* a-InGaZnO4 model prepared by cooling at 3 K/ps, O atom (bonded to 1 In, 1 Ga and 1 Zn; 3.90 Å from the defect) at interstitial H (charge -1; as H on metal; nearest metals In at 1.8 Å, Zn at 1.9 Å, Zn at 2.1 Å, Zn at 2.3 Å and In at 3.2 Å): DFT-r2SCAN (remark: not checked against measurements; a learned potential made the glass; usually not the lowest form at this charge; includes a lasting rearrangement of the glass; without the cell's charged background, about 0.2 eV higher per unit of positive charge; with the core hole its sign may differ) initial-state O 1s binding-energy shift (relative to its element's mean in the defect-free film) 0.26 eV, initial-state O 1s binding-energy shift (relative to the same atom without the defect) 0.27 eV